compound & space group & functional & enthalpy of formation [eV per atom] \\
\hline
Rb2CoGe2O6 & C2221 & PBE+U & -2.0 \\
Al1 B4 N5 & R3m & PET-MAD-S 1.6 (machine-learned potential) & -1.2 \\